The reaction SiH2Cl2(g) → SiH2Cl* + Cl* (dissociative adsorption) at two neighbouring atoms of a step's edge (bare Si and bare Si) on otherwise hydrogen-terminated Si(001) 2x1 surface with non-rebonded SB-type steps (4.73 nm² slab cell) was studied in transition-state theory on HSE06-D3(BJ)//r²SCAN+rVV10 (remark: r2SCAN+rVV10 missed its lab check on barriers; a spin crossing wasn't calculated), where its log10 of the rate of crossing the barrier in s⁻¹ (from the gas at 1 Torr, per free site, 400 °C) equals 3.2, its log10 of the rate of crossing the barrier in s⁻¹ (from the gas at 1 Torr, per free site, 600 °C) equals 2.8, its log10 of the rate of crossing the barrier in s⁻¹ (from the gas at 1 Torr, per free site, 800 °C) equals 2.6, its log10 of the rate of crossing the barrier in s⁻¹ (from the gas at 1 Torr, per free site, 1000 °C) equals 2.5, its log10 of the rate constant of crossing the barrier in s⁻¹ (from the adsorbed state, 400 °C) equals 10.6 and its log10 of the rate constant of crossing the barrier in s⁻¹ (from the adsorbed state, 600 °C) equals 10.9.
Within transition-state theory on rev-vdW-DF2//r²SCAN+rVV10, the reaction O-MoCl4* + H2O → O-MoCl3(OH)* + HCl (co-reactant's ligand exchange; following O-H* + MoCl5 → O-MoCl4* + HCl; the grafted Mo is bonded to one O of the surface) on low-cristobalite SiO$_2$(101) with 4.9 single silanol groups per square nanometre (1.63 nm² slab cell) (remark: r2SCAN+rVV10 missed its lab check on barriers; a lower path may exist; the products lie above the transition state) is found to have a log10 of the rate of crossing the barrier in s⁻¹ (from the gas at 1 Torr, per free site, 200 °C) of 2.0, a log10 of the rate of crossing the barrier in s⁻¹ (from the gas at 1 Torr, per free site, 300 °C) of 1.8, a log10 of the rate of crossing the barrier in s⁻¹ (from the gas at 1 Torr, per free site, 400 °C) of 1.7, a log10 of the rate constant of crossing the barrier in s⁻¹ (from the adsorbed state, 100 °C) of 1.6, a log10 of the rate constant of crossing the barrier in s⁻¹ (from the adsorbed state, 200 °C) of 3.9 and a log10 of the rate constant of crossing the barrier in s⁻¹ (from the adsorbed state, 300 °C) of 5.4.